Calculated properties

With DFT-LDA, we obtain for Na substituting for Cd in CdCu2GeS3Se (Cm) (sublattice concentration 1/4) (remark: doubtful: it includes the strain energy of another functional's geometry) a ΔE_sub of -0.50 eV. Calculations on the Fe3Pd2Rh(100) surface (Cmmm) (thickness t = 5.7 Å) with PBEsol+DMFT yield a max. long-lived d moment (PM state) of 2.893 μB and a maximum instantaneous local moment of a d shell of 3.018 μB. With HSE06 hybrid DFT, we obtain for Ca substituting for Na in AlCl6Fr2Na (Fm-3m) (sublattice concentration 1/4) a computed maximum gap around the Fermi energy of 5.117 eV and a computed energy gap between occupied and unoccupied states of 0.000 eV. Calculations on BaO6PbZr2 (Cm) with r²SCAN+rVV10 yield a computed maximum gap around the Fermi energy of 3.968 eV and a computed energy gap between occupied and unoccupied states of 3.968 eV. With r²SCAN+rVV10, we obtain for the neutral K vacancy (site 2 of 2) in BiCl6InK2 (R3) (calculated in a cell of 30 atoms) (remark: doubtful: the moment doesn't fit the electron count, so bands are partly filled on this k-mesh) a total magnetic moment per cell of 0.778 μB and a largest single-site spin moment (m_max) of 0.263 μB. Calculations on Nb2Se4V (C2/m) with HSE06 hybrid DFT (remark: not the ground state) yield a computed E_gap of 0.00 eV. With DFT-LDA, we obtain for NTi4 (Pm-3m) a computed E_gap of 0.00 eV. Calculations on the AlAs3Ga2(100) surface (C2) (thickness t = 18.0 Å) with HSE03 yield a computed minimum direct band gap of 1.409 eV.